Simulation summary

Task: estimate the r²SCAN result for AgRuF₇ (C2/m).
Answer: calculated least direct gap 1.33 eV

Task: estimate the r²SCANh result for Ba₃Hf₂GeO₉ (P6₃/mmc).
Answer: calculated least direct gap 5.13 eV, calculated band gap with spin-orbit coupling 5.05 eV, density 7.86 g/cm³ and energy above competing phases 14 meV/atom

Task: estimate the HSE06 result for Na₂AlBO₄ (Pc).
Answer: calculated least direct gap 6.30 eV

Task: estimate the HSE06 result for Cs₂NiSb₂ (Pmma).
Answer: calculated least direct gap 1.44 eV